Calculated properties

Formula & Space group & Case & Method & Result \\
\hline
Cd3HgZn2Te6 & Pm & Cl atom occupying a Te lattice site (ClTe) (next to 1 Cd and 3 Zn), 1 in 12 & r2SCAN & lattice constant a 7.883 Å; lattice constant b 4.564 Å; lattice constant c 11.07 Å; mean distance from the doped site to its 4 nearest neighbours 2.831 Å; change in volume per atom 0.840 % \\
δ-Pd2Al3 & - & Cr atom occupying an Al lattice site (CrAl) (6-fold site), 1 in 27 & r2SCAN & lattice constant a 4.227 Å; lattice constant c 5.159 Å; mean distance from the doped site to its 6 nearest neighbours 2.635 Å; change in volume per atom 0.409 % \\
Mg3Cd2Zn3S8 & Pm & Se atom occupying a S lattice site (SeS) (site 6 of 8), 1 in 16 & r2SCAN & lattice constant a 6.902 Å; lattice constant b 3.980 Å; lattice constant c 13.03 Å; mean distance from the doped site to its 4 nearest neighbours 2.499 Å; change in volume per atom 0.935 % \\
CsCl-type BeTi & - & Cu atom occupying a Ti lattice site (CuTi), 1 in 32 & r2SCAN & lattice constant a 2.922 Å; mean distance from the doped site to its 8 nearest neighbours 2.431 Å; change in volume per atom -0.542 % \\
TaNb2MoS8 & P-6m2 & - & r2SCAN+D3(BJ) & lattice constant a 3.291 Å; lattice constant c 24.51 Å \\
MnFePt2Ni4 & Pmm2 & - & r2SCAN & lattice constant a 3.652 Å; lattice constant b 3.712 Å; lattice constant c 7.309 Å \\
gamma-TeO2 & - & Co atom occupying a Te lattice site (CoTe), 1 in 8 & HSE06 & lattice constant a 4.584 Å; lattice constant b 5.042 Å; lattice constant c 8.813 Å; mean distance from the doped site to its 4 nearest neighbours 1.789 Å; change in volume per atom 4.216 % \\
YGa3 & R-3m & - & r2SCAN & lattice constant a 6.210 Å; lattice constant c 27.46 Å; density 6.477 g/cm³; mean distance to the nearest neighbour 2.783 Å; shortest distance between two atoms 2.614 Å \\